Computed values

* (2×2)-O_hcp/Ru(0001) at θ_O = 0.25, C atom (in CH3; bonded to 3 H, and to Ru of the surface; one of 2 alike) of reacted InMe3 (split into CH3In (on Ru) and 2 × CH3 (on Ru)), coverage 0.99 per nm²: RPBE ΔSCF on r2SCAN+rVV10 geometries (remark: its lab check passed, but had no case like this; other products may be lower) E_B(C 1s) (E_F = 0, calibrated to one experimental line) 282.67 eV